Computed values

At the r²SCAN+D3(BJ) level, Cd3SnSe4 (cadmium tin selenide) (space group I-42m) (-1% axial strain in the [100] direction) shows a theoretical electronic band gap of 1.25 eV. At the HSE06 level, V6GeSn (space group Pm-3) shows a theoretical electronic band gap of 0.00 eV.